Relaxed structures from a DFT study of Sb at the Σ3 (111)[1-10] symmetric tilt grain boundary in bcc Mo

They can include metastable forms and reference structures, such as a clean host or a free molecule. Learned potentials proposed many of the starting structures, and made any amorphous part.

A slab (Mo119Sb), relaxed in r2SCAN with the first 20 atoms held:
120
Lattice="8.9117 0 0 4.4559 7.7178 0 0 0 39.11" pbc="T T F"
Mo 5.629 3.098 18.113
Mo 10.085 3.098 18.113
Mo 7.857 6.957 18.113
Mo 12.313 6.957 18.113
Mo 1.177 0.522 18.783
Mo 5.633 0.522 18.783
Mo 3.405 4.381 18.783
Mo 7.861 4.381 18.783
Mo 3.335 1.945 20.019
Mo 7.791 1.945 20.019
Mo 5.563 5.804 20.019
Mo 10.019 5.804 20.019
Mo 1.04 0.786 21.205
Mo 5.496 0.786 21.205
Mo 3.268 4.644 21.205
Mo 7.724 4.644 21.205
Mo 5.498 3.351 21.928
Mo 9.954 3.351 21.928
Mo 7.726 7.21 21.928
Mo 12.182 7.21 21.928
Mo 3.405 1.8 6.502
Mo 7.861 1.8 6.502
Mo 5.633 5.659 6.502
Mo 10.089 5.659 6.502
Mo 5.633 3.091 7.222
Mo 10.089 3.091 7.222
Mo 7.861 6.95 7.222
Mo 12.317 6.95 7.222
Mo 1.178 0.517 7.932
Mo 5.633 0.517 7.931
Mo 3.405 4.375 7.931
Mo 7.861 4.375 7.931
Mo 3.406 1.805 8.953
Mo 7.862 1.805 8.953
Mo 5.634 5.663 8.953
Mo 10.09 5.664 8.953
Mo 5.634 3.09 9.841
Mo 10.09 3.09 9.841
Mo 7.862 6.949 9.841
Mo 12.318 6.949 9.841
Mo 1.178 0.519 10.788
Mo 5.634 0.519 10.788
Mo 3.406 4.378 10.788
Mo 7.862 4.378 10.788
Mo 3.406 1.806 11.69
Mo 7.862 1.806 11.69
Mo 5.634 5.665 11.69
Mo 10.09 5.665 11.69
Mo 5.634 3.09 12.614
Mo 10.09 3.09 12.614
Mo 7.862 6.949 12.614
Mo 12.318 6.949 12.614
Mo 1.179 0.517 13.509
Mo 5.635 0.517 13.509
Mo 3.406 4.375 13.509
Mo 7.862 4.375 13.509
Mo 3.407 1.801 14.42
Mo 7.863 1.801 14.42
Mo 5.635 5.66 14.42
Mo 10.091 5.66 14.42
Mo 5.635 3.09 15.319
Mo 10.091 3.09 15.32
Mo 7.863 6.949 15.32
Mo 12.319 6.949 15.32
Mo 1.176 0.524 16.221
Mo 5.632 0.525 16.221
Mo 3.404 4.383 16.221
Mo 7.86 4.384 16.221
Mo 3.407 1.802 17.153
Mo 7.863 1.802 17.153
Mo 5.635 5.661 17.153
Mo 10.091 5.661 17.153
Mo 3.263 2.072 22.861
Mo 7.725 2.072 22.861
Mo 5.494 5.936 22.863
Mo 9.95 5.933 22.864
Mo 1.041 0.782 23.798
Mo 5.498 0.779 23.793
Mo 3.268 4.641 23.793
Mo 7.727 4.641 23.793
Mo 5.494 3.358 24.668
Mo 9.95 3.356 24.683
Mo 7.719 7.219 24.683
Mo 12.18 7.22 24.683
Mo 3.272 2.074 25.579
Mo 7.716 2.074 25.58
Mo 5.494 5.924 25.579
Mo 9.95 5.93 25.585
Mo 1.039 0.784 26.506
Mo 5.495 0.787 26.497
Mo 3.269 4.641 26.496
Mo 7.72 4.641 26.496
Mo 5.495 3.357 27.41
Mo 9.951 3.355 27.404
Mo 7.721 7.218 27.405
Mo 12.181 7.217 27.404
Mo 3.273 2.075 28.341
Mo 7.717 2.075 28.341
Mo 5.495 5.924 28.34
Mo 9.951 5.931 28.329
Mo 5.495 0.769 29.245
Mo 3.254 4.65 29.243
Mo 7.736 4.649 29.243
Mo 1.039 0.784 29.263
Mo 5.495 3.356 30.116
Mo 9.951 3.34 30.161
Mo 7.707 7.223 30.16
Mo 12.194 7.223 30.16
Mo 3.278 2.073 31.108
Mo 7.713 2.073 31.107
Mo 5.496 5.913 31.11
Mo 9.951 5.929 31.063
Mo 5.495 0.717 31.855
Mo 1.039 0.786 31.886
Mo 3.213 4.672 31.853
Mo 7.777 4.673 31.853
Mo 9.951 3.345 32.628
Mo 7.712 7.217 32.627
Mo 12.19 7.217 32.627
Sb 5.495 3.355 32.975

A slab (Mo119Sb), relaxed in r2SCAN with the first 20 atoms held:
120
Lattice="8.9117 0 0 4.4559 7.7178 0 0 0 39.11" pbc="T T F"
Mo 5.629 3.098 18.113
Mo 10.085 3.098 18.113
Mo 7.857 6.957 18.113
Mo 12.313 6.957 18.113
Mo 1.177 0.522 18.783
Mo 5.633 0.522 18.783
Mo 3.405 4.381 18.783
Mo 7.861 4.381 18.783
Mo 3.335 1.945 20.019
Mo 7.791 1.945 20.019
Mo 5.563 5.804 20.019
Mo 10.019 5.804 20.019
Mo 1.04 0.786 21.205
Mo 5.496 0.786 21.205
Mo 3.268 4.644 21.205
Mo 7.724 4.644 21.205
Mo 5.498 3.351 21.928
Mo 9.954 3.351 21.928
Mo 7.726 7.21 21.928
Mo 12.182 7.21 21.928
Mo 7.862 1.753 6.504
Mo 5.584 5.695 6.506
Mo 10.139 5.695 6.506
Mo 12.318 6.959 7.243
Mo 5.684 3.124 7.275
Mo 10.04 3.124 7.275
Mo 7.862 6.899 7.272
Mo 1.199 0.535 8.037
Mo 5.613 0.535 8.037
Mo 3.406 4.364 8.036
Mo 7.862 4.385 8.023
Mo 3.406 1.811 8.819
Mo 7.862 1.78 8.951
Mo 5.609 5.683 8.952
Mo 10.116 5.683 8.952
Mo 5.645 3.101 9.843
Mo 10.079 3.101 9.843
Mo 7.862 6.943 9.842
Mo 12.318 6.955 9.878
Mo 1.191 0.53 10.777
Mo 5.621 0.53 10.777
Mo 3.406 4.367 10.778
Mo 7.862 4.382 10.78
Mo 3.406 1.808 11.655
Mo 7.862 1.81 11.705
Mo 5.634 5.668 11.705
Mo 10.09 5.668 11.705
Mo 5.635 3.093 12.612
Mo 10.09 3.093 12.612
Mo 7.862 6.951 12.612
Mo 12.318 6.952 12.605
Mo 1.19 0.525 13.512
Mo 5.623 0.525 13.512
Mo 3.406 4.365 13.512
Mo 7.862 4.378 13.513
Mo 3.407 1.803 14.429
Mo 7.863 1.799 14.423
Mo 5.632 5.663 14.423
Mo 10.093 5.663 14.423
Mo 5.637 3.091 15.326
Mo 10.09 3.091 15.326
Mo 7.863 6.947 15.325
Mo 12.319 6.948 15.323
Mo 1.174 0.524 16.219
Mo 5.633 0.524 16.219
Mo 3.404 4.386 16.218
Mo 7.86 4.383 16.218
Mo 3.407 1.801 17.148
Mo 7.863 1.8 17.155
Mo 5.634 5.661 17.155
Mo 10.092 5.661 17.155
Mo 3.266 2.073 22.867
Mo 7.722 2.074 22.865
Mo 5.495 5.931 22.865
Mo 9.95 5.931 22.865
Mo 1.042 0.781 23.796
Mo 5.499 0.781 23.796
Mo 3.27 4.641 23.797
Mo 7.726 4.641 23.795
Mo 5.495 3.36 24.684
Mo 9.949 3.36 24.684
Mo 7.722 7.216 24.684
Mo 12.178 7.218 24.684
Mo 3.267 2.071 25.578
Mo 7.722 2.072 25.585
Mo 5.495 5.929 25.585
Mo 9.95 5.929 25.586
Mo 1.036 0.782 26.496
Mo 5.499 0.782 26.496
Mo 3.268 4.648 26.497
Mo 7.723 4.642 26.496
Mo 5.493 3.356 27.411
Mo 9.955 3.356 27.411
Mo 7.724 7.22 27.411
Mo 12.18 7.217 27.416
Mo 3.268 2.072 28.3
Mo 7.723 2.068 28.331
Mo 5.492 5.933 28.331
Mo 9.956 5.934 28.331
Mo 7.724 4.643 29.247
Mo 1.032 0.779 29.261
Mo 5.503 0.779 29.26
Mo 3.268 4.651 29.261
Mo 5.5 3.359 30.142
Mo 9.947 3.359 30.142
Mo 7.724 7.209 30.142
Mo 12.18 7.215 30.193
Mo 3.268 2.068 31
Mo 7.724 2.072 31.152
Mo 5.497 5.924 31.152
Mo 9.951 5.924 31.152
Mo 1.046 0.786 31.927
Mo 5.49 0.786 31.927
Mo 3.268 4.635 31.93
Mo 7.724 4.642 31.866
Mo 5.528 3.37 32.625
Mo 9.92 3.37 32.625
Mo 7.724 7.175 32.623
Mo 12.18 7.213 32.649
Sb 3.266 2.07 33.853

A slab (Mo119Sb), relaxed in r2SCAN with the first 20 atoms held:
120
Lattice="8.9117 0 0 4.4559 7.7178 0 0 0 39.11" pbc="T T F"
Mo 5.629 3.098 18.113
Mo 10.085 3.098 18.113
Mo 7.857 6.957 18.113
Mo 12.313 6.957 18.113
Mo 1.177 0.522 18.783
Mo 5.633 0.522 18.783
Mo 3.405 4.381 18.783
Mo 7.861 4.381 18.783
Mo 3.335 1.945 20.019
Mo 7.791 1.945 20.019
Mo 5.563 5.804 20.019
Mo 10.019 5.804 20.019
Mo 1.04 0.786 21.205
Mo 5.496 0.786 21.205
Mo 3.268 4.644 21.205
Mo 7.724 4.644 21.205
Mo 5.498 3.351 21.928
Mo 9.954 3.351 21.928
Mo 7.726 7.21 21.928
Mo 12.182 7.21 21.928
Sb 3.404 1.793 6.122
Mo 7.859 1.786 6.482
Mo 5.619 5.658 6.482
Mo 10.099 5.658 6.482
Mo 12.315 6.945 7.222
Mo 5.68 3.112 7.254
Mo 10.038 3.111 7.254
Mo 7.859 6.881 7.253
Mo 1.188 0.515 7.995
Mo 5.619 0.515 7.995
Mo 3.403 4.354 7.995
Mo 7.859 4.37 8.035
Mo 7.859 1.783 8.944
Mo 5.617 5.664 8.945
Mo 10.102 5.664 8.945
Mo 3.403 1.798 8.987
Mo 12.315 6.943 9.842
Mo 5.645 3.091 9.863
Mo 10.074 3.091 9.863
Mo 7.859 6.926 9.86
Mo 1.181 0.515 10.771
Mo 5.627 0.515 10.771
Mo 3.404 4.364 10.772
Mo 7.86 4.372 10.784
Mo 3.404 1.798 11.691
Mo 7.86 1.797 11.701
Mo 5.63 5.66 11.7
Mo 10.09 5.66 11.7
Mo 5.631 3.083 12.612
Mo 10.09 3.083 12.612
Mo 7.86 6.946 12.612
Mo 12.316 6.943 12.601
Mo 1.183 0.516 13.518
Mo 5.627 0.515 13.518
Mo 3.405 4.364 13.518
Mo 7.861 4.371 13.515
Mo 3.405 1.797 14.435
Mo 7.861 1.793 14.423
Mo 5.631 5.657 14.423
Mo 10.092 5.658 14.423
Mo 5.636 3.087 15.33
Mo 10.088 3.087 15.33
Mo 7.862 6.942 15.329
Mo 12.318 6.944 15.327
Mo 1.172 0.52 16.221
Mo 5.634 0.52 16.221
Mo 3.403 4.383 16.221
Mo 7.859 4.38 16.221
Mo 3.407 1.799 17.149
Mo 7.862 1.799 17.156
Mo 5.634 5.659 17.157
Mo 10.091 5.659 17.157
Mo 3.266 2.072 22.868
Mo 7.722 2.072 22.867
Mo 5.494 5.931 22.866
Mo 9.95 5.931 22.866
Mo 1.042 0.781 23.799
Mo 5.498 0.781 23.799
Mo 3.27 4.64 23.799
Mo 7.725 4.64 23.8
Mo 5.494 3.357 24.685
Mo 9.95 3.357 24.685
Mo 7.721 7.216 24.685
Mo 12.177 7.216 24.684
Mo 3.266 2.069 25.587
Mo 7.722 2.068 25.587
Mo 5.494 5.928 25.587
Mo 9.95 5.928 25.587
Mo 1.039 0.781 26.494
Mo 5.495 0.781 26.494
Mo 3.267 4.639 26.495
Mo 7.723 4.64 26.494
Mo 5.495 3.355 27.411
Mo 9.951 3.355 27.411
Mo 7.723 7.214 27.411
Mo 12.179 7.214 27.411
Mo 3.267 2.068 28.325
Mo 7.722 2.068 28.325
Mo 5.495 5.927 28.325
Mo 9.95 5.927 28.325
Mo 1.039 0.779 29.259
Mo 5.494 0.779 29.259
Mo 3.267 4.638 29.259
Mo 7.722 4.638 29.26
Mo 5.495 3.352 30.153
Mo 9.95 3.352 30.153
Mo 7.723 7.211 30.153
Mo 12.178 7.211 30.153
Mo 3.267 2.062 31.159
Mo 7.723 2.062 31.158
Mo 5.495 5.921 31.158
Mo 9.951 5.921 31.158
Mo 1.039 0.778 31.882
Mo 5.495 0.778 31.882
Mo 3.267 4.637 31.882
Mo 7.723 4.637 31.882
Mo 5.495 3.345 32.606
Mo 9.951 3.345 32.606
Mo 7.723 7.204 32.606
Mo 12.179 7.204 32.607
